Computed values

When Be on B's site next to a vacancy of N in BN in F-43m (charge -1, spin 1/2, about Cs symmetry, nucleus: B with 3 N at 1.54 to 1.57 Å, with the most spin) is calculated with DD-PBE0 on HSE06 geometries, the isotropic ¹¹B hyperfine coupling a is 290 MHz, the axial ¹¹B hyperfine coupling b (A∥ = a + 2b) is 36.4 MHz, the quadrupole coupling eQVzz/h of ¹¹B is -0.91 MHz and the net spin on the atom (in its Voronoi cell) is 0.512 electrons.